First-principles data

When HfAlN (Pmn2₁) is calculated with DFT (r2SCAN), the computed bandgap energy is 0.0 eV.
We ran DFT-PBE on PbAs2S4 (Pnma) and found that its computed bandgap energy is 0.8 eV.